First-principles data

SiGe (F-43m) with N replacing 3.7% of the Ge atoms (8.7×10²⁰ cm⁻³) (ordered alloy, periodic dopants (q = 0, site sym. 3m), undoped r2SCAN cell, w/o SOC) was studied in DFT-r2SCAN (remark: not checked against measurements; another form is close in energy, and other methods may prefer it), where its calculated average minority-spin in-gap impurity band energy relative to the VBM equals 0.59 eV, its calculated E_min − EV for the minority-spin impurity band in the band gap equals 0.04 eV, its calculated minority-spin in-gap impurity band maximum above the valence band edge equals 0.91 eV, its minority-spin (↓) in-gap IB filling equals 1 %, its N-projected weight of the in-gap impurity band (minority spin) equals 12 % and its contribution from the neighbours of N to the impurity band in the band gap (minority spin) equals 33 %.
gaseous IrO2Cl (name: chlorodioxoiridium) was studied in ωB97M-V//ωB97X-D3(BJ) (remark: not checked against measurements; the double hybrid and the other functionals disagree), where its ionisation energy (vertical) equals 10.74 eV.
H3O⁺-assisted hydrolysis of In(OH)F(H2O)–NHIn(OH)2(H2O) (a cluster mimicking InN) at the In–N bond in water (3 extra explicit H2O, [etchant] = 1 M, hydrolysis pathway) was studied in LC-ωPBE-D3(BJ)/SMD//B3LYP-D4 (remark: this method missed its lab check; includes the metal's uptake of water; the metal may hold too few waters; forms with a further bridge, which can be much lower, were left out), where its Gibbs energy change ΔG for forming the prereaction complex from the separated reactants at 25 °C equals -58.8 kJ/mol, its Gibbs energy of the transition state relative to the separated reactants (In-N breaks and 2 H transfers, 25 °C) equals 17.0 kJ/mol and its G_rel of the product complex (25 °C, reference: infinitely separated reactants) equals -53.8 kJ/mol.
the reaction GeH(OH)2(g) + e⁻ → Ge(OH)2⁺(g) + H⁻(g) + e⁻ was studied in CCSD(T)//ωB97X-D3(BJ) (remark: not checked against measurements), where its thermodynamic threshold energy at 0 K equals 10.12 eV.
Within CCSD(T)//ωB97X-D3(BJ), the gas-phase ion-pair formation e⁻ + Ti(OH)4 → Ti(OH)3⁺ + OH⁻ + e⁻ (remark: not checked against measurements) is found to have a thermodynamic threshold energy at 0 K of 10.17 eV.
a single lanthanum atom adsorbed on the silicon-terminated (112) face of LaSi2 in the ThSi2 structure (ideal surface with the energetically preferred termination) was studied in DFT-PBEsol (remark: the same calculation in r2SCAN missed its lab check on pure metals' adatoms; this ideal face wouldn't be stable in equilibrium), where its Em (⊥ [-110]) equals 1.14 eV and its total activation energy of diffusion (E_form + E_mig), direction perpendicular to [-110], stoichiometric crystal at 300 °C equals 4.28 eV.
Within rev-vdW-DF2, AP-stacked bilayer SnSe2 along the sliding path from AbC AcB to AbC BaC (out-of-plane pressure of 2 GPa, stacking labeled bottom to top, anions in uppercase) (remark: not checked against measurements; sensitive to the choice of valence shells) is found to have a shear DW energy (FK model) of 1.095 eV/nm, a FK-model line energy of a tensile stacking boundary of 1.773 eV/nm and a width of a tensile domain wall in the Frenkel–Kontorova model of 3.48 nm.
Within transition-state theory with Eckart tunneling on ωB97M-V//ωB97X-D3(BJ), the gas-phase oxidative addition (OA) step [Ir(acac)(CO)2] + H2 → [IrH2(acac)(CO)2] (acac: acetylacetonate) (remark: this method missed its lab check on rates; may be far slower at low pressure) is found to have a log₁₀ of the second-order rate constant (cm³ molecule⁻¹ s⁻¹) in the infinite-pressure limit at 100 °C of -25.1, a log₁₀ of the second-order rate constant (cm³ molecule⁻¹ s⁻¹) in the infinite-pressure limit at 200 °C of -22.2, a log₁₀ of the second-order rate constant (cm³ molecule⁻¹ s⁻¹) in the infinite-pressure limit at 300 °C of -20.3 and a log₁₀ of the second-order rate constant (cm³ molecule⁻¹ s⁻¹) in the infinite-pressure limit at 400 °C of -18.9.
Within r2SCAN+rVV10, Pd_i (intralayer) in free-standing monolayer 2H-MoS2 (remark: the same atoms are lower as another defect; such values missed their lab check) is found to have a (+2/+1) charge transition level above the VBM of -0.34 eV, a (+2/+1) charge transition level below the CBM of 2.10 eV, a vacuum-referenced (+2/+1) charge transition level of -6.50 eV, a (+1/0) charge transition level above the VBM of 0.61 eV, a (+1/0) charge transition level below the CBM of 1.15 eV and a vacuum-referenced (+1/0) charge transition level of -5.55 eV.
Within r2SCAN+rVV10, the reaction Si-N + HF → Si-F + H-N of one molecule with one Si-N bond in amorphous SiBCN containing 8 atomic percent hydrogen (modeled as Si28B24N54C8H10) (at one 1.74 Å bond picked as typical, with the attacked Si bonded to 4 N, and the leaving N to 1 B and 2 Si at angles of 116° and 121° to the bond, at the transition state) (remark: the glass is a bond-switching model; other bonds change too; the attacked bond doesn't fully break) is found to have a net charge on the attacked Si by Bader partitioning of 3.12 e, a leaving N Bader charge of -2.20 e, an AIM charge on the fluorine atom from the reactant molecule of -0.79 e and a q_Bader(transferred H) of 0.61 e.
A Si atom (in SiH; bonded to H, and to 2 Ru of the surface) of reacted SiH2I2 (split into SiH (on Ru), H (on Ru), I (on Ru) and I (on Al and Ru)) on pristine RuAl(110) (adsorbed at an areal density of 1.00/nm²) was studied in r2SCAN+rVV10 (remark: other products may be lower), where its bond distance R(Si–H) equals 1.49 Å, its shortest Si–Ru_surf bond distance equals 2.23 Å, its distance from Si to the farthest surface Ru atom bonded to it equals 2.29 Å and its height relative to the topmost heavy atom of the surface before adsorption equals 1.8 Å.
Within ωB97M-V//ωB97X-D3(BJ), the gas-phase dissociation Fe(allyl)2⁺ (rearranged) → Fe(allyl)⁺ + allyl (remark: not checked against measurements; a ground state's spin is unsure; spin-contaminated) is found to have a dissociation energy at 0 K of 3.34 eV.